compound & space group & theory & remark & result \\
\hline
TaPtAl₂ & Pmc2₁ & PBEsol & - & lattice constant a 4.531 Å; lattice constant b 5.671 Å; lattice constant c 4.870 Å; density 11.41 g/cm³; mean distance to the nearest neighbour 2.715 Å; shortest distance between two atoms 2.690 Å \\
Na₂CuAgCo₄O₈ & P1̄ & PBEsol & doubtful: it relaxed to a cell whose proportions differ from the given one's by over 8% & electron effective mass 0.84 m_e \\